SiN* → N* + Si* on Al/Sc-terminated Al3Sc(111) / r2SCAN+rVV10//rev-vdW-DF2 (remark: not checked against measurements) / reaction energy at infinite separation of the adsorbed species -0.32 eV
aqueous-phase reaction of H2SO4 with SiF2(OH)(OSiH3) to form SiF2(OH)(OS(O)2(OH)) and SiH3(OH), purely implicit solvation in pure water, undissociated molecules at 1 M / ωB97M-V/C-PCM//B3LYP-D4 (remark: checked against only a few measurements) / ΔG at 25 °C 39.0 kJ mol⁻¹
isolated system of one neutral titanium atom and one neutral copper atom, zero of energy at infinitely separated atoms, lowest electronic state obtained / scalar-relativistic CCSD(T) (remark: not checked against measurements) / interaction energy at a separation of 0.5 Å 1115.2 eV / interaction energy at a separation of 0.6 Å 576.2 eV / interaction energy at a separation of 0.7 Å 320.7 eV / interaction energy at a separation of 0.8 Å 190.6 eV / interaction energy at a separation of 0.9 Å 117.6 eV / interaction energy at a separation of 1 Å 73.17 eV
RuAl in Pm-3m, no. 221, O at an interstitial site, p(O2) = 1 bar, compound formation neglected / RPBE on rescaled r2SCAN geometries (remark: not checked against measurements) / log10 of the equilibrium concentration of dissolved O in atoms per host atom at 400 °C -2.7 / log10 of the equilibrium concentration of dissolved O in atoms per host atom at 800 °C -3.3
the gas-phase dissociative ionization e⁻ + GeFCl3 → GeFCl2⁺ + Cl + 2 e⁻ / PBE0-D3(BJ)//ωB97X-D3(BJ) (remark: not checked against measurements) / 0 K thermochemical threshold energy 12.72 eV
clean Mo(110), ordered monolayer of the alkyne C20H38 (R-C≡CH → RCC* + ½ H2, R = octadecyl), 3.58 molecules/nm², 1 per cell / optB88-vdW on rev-vdW-DF2 geometries (remark: not checked against measurements) / ΔE_rxn per molecule (vs uncoated surface + gas, negative if favourable) -5.31 eV
Si dangling-bond center (•Si≡N3) with its Si replaced by B near the interface between SiO2 and the underlying Si3N4, d_int = 6.8 Å (in a-Si3N4, from interface #1) / hybrid DFT (HSE06) (remark: one site in one model) / spin-only total magnetic moment of the supercell, charge state -1 1 μ_B / closest-neighbor bond length of the B atom, to N, charge state -1 1.457 Å / intrinsic atomic orbital (IAO) partial charge of B in charge state -1 0.42 e / maximum on-site spin moment from Hirshfeld partitioning, on Si, charge state -1 0.26 μ_B
RhBi2 in P-1, r2SCAN structure, axes a < b < c / r2SCAN + Boltzmann transport with a constant relaxation time (remark: this method missed its lab check on Hall coefficients for a constant mean free path; without dispersion, so weakly bound layers or chains may lie too far apart; a component's sign depends on the scattering that is assumed) / direction-averaged initial slope dρ_H/dB of the ordinary Hall resistivity at 295 K (negative if electron-like) 6.87 ×10⁻¹⁰ m³/C
outward migration of hydrogen at Pt(111), least strongly bound atom of the H adlayer (14.8 nm⁻², 7 per cell), from its lowest-energy site within 2.15 Å below the surface to its lowest-energy adsorption site, other adatoms remaining on the surface / rev-vdW-DF2 (remark: not checked against measurements) / overall activation energy (no ZPE) 0.25 eV / ΔE_ZPE (transition state minus initial state) 0.02 eV / attempt frequency at 300 °C 7.6e+12 s⁻¹
amorphous SiBCN containing 8 atomic percent hydrogen (modeled as Si28B24N54C8H10), one NH3 molecule, in the ring of 3 Si, 4 B, 1 C and 6 N atoms forming one cell's bottleneck, centered 1.67 Å from the closest atom of the undeformed glass, with a closest contact of 1.84 Å between H and N / r2SCAN on r2SCAN+rVV10 geometries (remark: not checked against measurements; the glass is a bond-switching model; for the intact gas, which may also react with the glass; a lower path may be missing) / overall permeation barrier along the optimal minimum-energy path (MEP) through the glass, referenced to the isolated gas species 1.86 eV / percolation barrier for diffusion through the glass, measured from the deepest site 2.63 eV
diamond cubic Si, Mn–B defect pair (Mn_i–B_Si), charge 0, spin 2, about Cs symmetry, nucleus: Si with 4 Si at 2.35 to 2.47 Å and 1 Mn at 2.41 Å, 2.41 Å from the atom with the most spin / hybrid DFT (HSE06) (remark: the isotropic part lacks core polarization) / ²⁹Si HFC Axx (principal value of smallest magnitude) 10.1 MHz / ²⁹Si hyperfine parameter A2 (principal values ordered by magnitude) 12.2 MHz / largest-magnitude principal value of the ²⁹Si hyperfine tensor 15.9 MHz
gaseous ClOF, name: fluorooxochlorine / ωB97X-D3(BJ) / interatomic distance d(Cl-O) 1.476 Å / interatomic distance d(Cl-F) 1.661 Å / ∠F–Cl–O 110 degrees